First-principles data

Calculations on the C-Li pair (C(O)–Li(Ga)) in beta-gallium(III) oxide (charge +2, on the O site with 3 Ga at 1.84 to 1.94 Å, the O site with 4 Ga at 1.87 to 2.07 Å and the Ga site with 6 O at 1.94 to 2.08 Å, atom: O with 1 C at 1.30 Å, 1 Ga at 2.01 Å and 1 Li at 2.25 Å, part of the defect) with r²SCAN ΔSCF (remark: such values missed their lab check) yield an O 1s core-level binding energy shift relative to the average over O sites in the perfect crystal of 2.34 eV, an initial-state contribution to the O 1s core-level shift relative to the average over O sites in the perfect crystal of 2.02 eV and a final-state term of the O 1s CLS (referenced to the mean of all O sites in the defect-free bulk) of 0.32 eV.
With RPBE ΔSCF on r²SCAN+rVV10 geometries, we obtain for an O atom (in CO; bonded to C) of the adsorbed product of the step Mo(CO)6 → Mo(CO)5* + CO* on bare Co(0001) (coverage 1.19 per nm²) (remark: not checked against measurements; the product may have lower forms) an O 1s XPS chemical shift (work function of the adsorbate-free surface added) from O bound to C in gas-phase molybdenum hexacarbonyl of -4.12 eV.